formula; symmetry; case; functional; computed band gap [eV]
K₃Ta₂NbO₉; Cmmm; -; AM05; 1.9
LaTiBN; P4/nmm; -; PBEsol+DMFT; 0.0
GaBN2; P-4m2; -; r²SCAN50; 7.4
Sc2SeTe; R3m; -; HSE06; 0.0
Au3BiSe4; C2/m; on the lattice of Ag3BiSe4; HISS; 0.0
LiScS₂; I4₁/amd; -; B1WC; 2.2
Na₄Cu₂PSb; Amm2; -; MS1; 0.8
Cd₃Sc₃As₃Se₂S; Cm; -; DD-PBE0; 2.4